Computed values

When Mg₂Pd₃Sn (P-3m1, trigonal) is calculated with LDA, the electronic DOS in a window of about ±0.2 eV centered on the Fermi energy is 0.336 states/eV per atom.
When InSTe (Cmcm, orthorhombic) is calculated with PBEsol+D3(BJ), the electronic DOS in a window of about ±0.2 eV centered on the Fermi energy is 0.236 states/eV per atom.
We ran r²SCAN-L on Y2WMo (P4mm) and found that its electronic DOS in a window of about ±0.2 eV centered on the Fermi energy is 1.004 states/eV per atom and its average vF is 3.128 10⁵ m/s.
We ran MS2 on B2 FeSi (at 9 GPa) and found that its electronic DOS in a window of about ±0.2 eV centered on the Fermi energy is 0.068 states/eV per atom.